Computed values

Calculations on the reaction Ru(PhEt)(Et-chd) → C16H21Ru* + H* (by C-H scission; Ru(PhEt)(Et-chd) = (1-ethyl-1,4-cyclohexadiene)(ethylbenzene)ruthenium) on TiN(111) covered by a complete O layer continuing the N sublattice, with H on one third of the O atoms (0.93 nm² cell) with optB88-vdW//r2SCAN+rVV10 (remark: r2SCAN+rVV10 missed its lab check on barriers; crowded by its periodic images) yield a reaction barrier from the adsorbed state of 3.08 eV and a ΔE‡ relative to the separated reactants of 1.48 eV.
Calculations on tricarbonyl(1,3-cyclohexadiene)ruthenium adsorbed on a full inhibitor layer of 3-hexyne (bound by hexyne → C6H9* + ½ H2; 2.7 per nm²) on bare Cu(111) (1.48 nm² cell) with transition-state theory on optB88-vdW//r2SCAN+rVV10 (remark: not checked against measurements; with estimated vibrations) yield a base-10 logarithm of the rate constant for desorption of the intact molecule in s⁻¹ at 150 °C of 11.6 and a base-10 logarithm of the rate constant for desorption of the intact molecule in s⁻¹ at 250 °C of 12.9.
Calculations on the reaction O-H* + HfCpCl3 → O-HfCl3* + CpH (HfCpCl3 = trichloro(cyclopentadienyl)hafnium) at a full inhibitor layer of acetylacetone (enol) (bound by Hacac + OH* → C5H7O2* + H2O; 3.3 per nm²) on amorphous HfO$_2$ surface with an OH density of 6.7 nm⁻² (1.19 nm² cell, gas at 10 Pa) with transition-state theory on optB88-vdW//r2SCAN+rVV10 (remark: not checked against measurements; a surface atom is drawn up, over an unknown barrier; an unconfirmed saddle; one patch of a glass that a learned potential made; with estimated vibrations) yield a base-10 logarithm of the unimolecular rate constant from the adsorbed state in s⁻¹ at 250 °C of -7.6.
With transition-state theory on optB88-vdW//r2SCAN+rVV10, we obtain for the reaction Hf(OiPr)4 → Hf(OiPr)3* + OiPr* (Hf(OiPr)4 = tetraisopropoxohafnium) at a full inhibitor layer of aniline (bound by aniline → C6H6N* + ½ H2; 2.7 per nm²), less one molecule per cell, on clean (110) surface of tungsten (1.48 nm² cell, gas at 10 Pa) (remark: not checked against measurements; a lower path may exist; an unconfirmed saddle; with estimated vibrations) an Arrhenius E$_a$ of the reaction from the adsorbed state at 250 °C of 0.15 eV, a base-10 logarithm of the unimolecular rate constant from the adsorbed state in s⁻¹ at 250 °C of 11.6 and a log10 of the gross forward rate per site in s⁻¹ at 250 °C, not corrected for the reverse reaction of 4.1.
Calculations on MoO2Cl2 adsorbed on a full inhibitor layer of 1-octanethiol (bound by OctSH → C8H17S* + ½ H2; 5.9 per nm²), less one molecule per cell, on clean (110) surface of molybdenum (1.54 nm² cell, gas at 10 Pa) with transition-state theory on optB88-vdW//r2SCAN+rVV10 (remark: not checked against measurements; it binds more strongly between the inhibitors; the adsorbed precursor has a lower state, perhaps behind a barrier; the reference layer relaxed to a lower form; with estimated vibrations) yield a log10(equilibrium coverage) of the molecularly adsorbed species at 400 °C, as a fraction of sites and with reactions neglected of -7.6.
With transition-state theory on r2SCAN+rVV10, we obtain for the reaction O-[C3H9Si]* + AlHMe2 → O-AlHMe* + [C3H9Si]Me (AlHMe2 = hydridodimethylaluminium) at a full inhibitor layer of (dimethylamino)trimethylsilane (bound by SiMe3(NMe2) + H* → SiC3H9* + C2H7N; 0.7 per nm²) on methylated amorphous SiO2 (a model of SiOCH), with 2.8 Si-CH3 and 1.4 OH per nm² (1.45 nm² cell, gas at 10 Pa) (remark: not checked against measurements; one patch of a glass that a learned potential made; the slab may have a lower form; with estimated vibrations) a log10(A / s⁻¹) for the reaction from the adsorbed state at 250 °C of 12.2 and a base-10 logarithm of the unimolecular rate constant from the adsorbed state in s⁻¹ at 250 °C of -1.2.
With r2SCAN+rVV10, we obtain for the reaction C8H18O3P* + H2 → OctPO3H2 + H* at a full inhibitor layer of octylphosphonic acid (bound by OctPO3H2 + NH2* → PC8H18O3* + NH3; 4.3 per nm²) on amorphous Si$_3$N$_4$ with 4.3 NH$_2$ and 4.3 NH per 100 Å² of surface (1.16 nm² cell) (remark: one patch of a glass that a learned potential made; the slab has a lower form) a d$_{TS}$(H–O) of the bond formed in the reaction of 1.27 Å, a d$_{TS}$(H–Si) of the bond formed in the reaction of 1.66 Å, a H-H distance at the transition state, for a bond that the reaction breaks of 0.96 Å, a d$_{TS}$(O–Si) of the bond cleaved in the reaction of 2.12 Å, a lower bound on the imaginary frequency of the transition state of 979 cm⁻¹ and a zero-point energy of the transition state less that of the separated reactants of 0.14 eV.
With transition-state theory on rev-vdW-DF2//r2SCAN+rVV10, we obtain for tetrakis(dimethylamido)hafnium adsorbed on a full inhibitor layer of phenol (bound by phenol → C6H5O* + ½ H2; 2.5 per nm²) on clean (0001) surface of ruthenium (1.57 nm² cell, gas at 10 Pa) (remark: not checked against measurements; with estimated vibrations) a log10(equilibrium coverage) of the molecularly adsorbed species at 250 °C, as a fraction of sites and with reactions neglected of -8.9.
With rev-vdW-DF2//r2SCAN+rVV10, we obtain for the reaction C4H12NSi* + H2 → C4H13NSi + H* at a full inhibitor layer of bis(dimethylamino)dimethylsilane (bound by SiMe2(NMe2)2 + H* → SiC4H12N* + C2H7N; 2.8 per nm²) on native oxide of Co metal (wurtzite CoO(0001) model, 5.7 bridging OH groups per nm²) (1.40 nm² cell) (remark: r2SCAN+rVV10 missed its lab check on layers' densities and losses; this method nearly closes the oxide's gap) an energy change of reaction from isolated reactants to adsorbed products of 0.96 eV, a ΔE$_{rxn}$ (separated reactants → separated products) of 1.58 eV and a desorption energy of the gaseous by-product of 0.62 eV.
Calculations on the reaction Ru(tmm)(CO)3 → Ru(tmm)(CO)2* + CO (Ru(tmm)(CO)3 = tricarbonyl(trimethylenemethane)ruthenium) at a full inhibitor layer of pyridine (bound by pyridine → C5H4N* + H*; 2.0 per nm²) on a-MoO$_3$ with 4.1 OH/nm² (Mo native oxide model) (1.46 nm² cell) with HSE06-D3(BJ)//r2SCAN+rVV10 (remark: not checked against measurements; its electronic state is in doubt; one patch of a glass that a learned potential made) yield a ΔE‡ relative to the separated reactants of 0.90 eV, a ΔE$_{TS}$ = E$_{TS}$(with inhibitor) − E$_{TS}$(without inhibitor), best site on each surface of -0.13 eV, an energy change of reaction from isolated reactants to adsorbed products of 0.57 eV and a ΔE$_{rxn}$ (separated reactants → separated products) of 0.93 eV.
Calculations on the reaction MoH2(C5H5)* + H2 → MoH3* + CpH on amorphous Al2O3 with 7.2 OH per nm², carrying the product of O-H* + MoCp2H2 → O-MoH2(C5H5)* + CpH (1.11 nm² cell, gas at 10 Pa) with transition-state theory on r2SCAN+rVV10 (remark: not checked against measurements; one patch of a glass that a learned potential made; the slab has a lower form) yield an Arrhenius activation energy for product desorption into the gas phase at 250 °C of 2.41 eV, a log10 of the prefactor of desorption of the gaseous product in s⁻¹ at 250 °C of 18.7 and a 250 °C desorption rate constant of the gaseous product, as log10(k/s⁻¹) of -4.5.
Calculations on tetraisopropoxohafnium adsorbed on dimerized Si(100)-(2×1) surface saturated with one H atom per dimer atom (2.36 nm² cell, gas at 10 Pa) with transition-state theory on rev-vdW-DF2//r2SCAN+rVV10 (remark: not checked against measurements) yield a log10(equilibrium coverage) of the molecularly adsorbed species at 250 °C, as a fraction of sites and with reactions neglected of -9.2.